According to DFT (PBEsol), the band of the antisymmetric C-H stretch of CH3 bonded to C (12 modes per cell) at the reacting site after the step O-H* + Hf(OiPr)4 → O-Hf(OiPr)3* + iPrOH on α-cristobalite SiO2(101) surface with 4.9 single silanol groups per nm² (lateral cell size 1.6 nm²) (remark: not checked against measurements; another conformer than in r2SCAN+rVV10; the product may have lower forms; rough, from few k-points) has an infrared band strength per cell, summed over the two in-plane axes of 160 km/mol.